DFT results

Compound & Space group & System & Functional & Remark & Work function Φ [eV] & expt. \\
\hline
L10 iron palladium & - & (110) surface plane, 9.4 Å thick & RPBE & - & 4.39 & - \\
TaWMoP3 & #156 & (11-20) surface plane, 9.7 Å thick & DFT-r2SCAN & - & 4.43 & - \\
hcp aluminium & - & (10-10) surface plane, 9.8 Å thick & DFT-r2SCAN & - & 4.07 & Al (Fm-3m): work function 4.3 eV (approximate value) \\
CaPd2Ge2 & #139 & (100) surface plane, 4.4 Å thick & optB88-vdW & - & 4.28 & - \\
Hf3S4Se2 & - & Br_{S} center (site 3 of 4) in a sheet, sublattice concentration 1/12 & WC & doubtful & 4.94 & - \\
Sb4SeTe5 & Cm & (010) surface, 6.3 Å film & PBE+D3(BJ) & - & 4.15 & - \\
barium monosilicide (BaSi) & #63 & (100) surface plane, 4.9 Å thick & r2SCAN+SOC & - & 2.35 & - \\
HfTe2 & P-3m1 & sheet, 2 layers & DFT-r2SCAN & - & 4.85 & - \\